DFT results

LaY<sub>3</sub>O<sub>6</sub> (C2), yttrium monovacancy (VY), site 4c at 0.25 0.03 0.53, in the growth that favours it most / r²SCAN with HSE06 band edges / formation energy with Fermi level in mid gap: 2.28 eV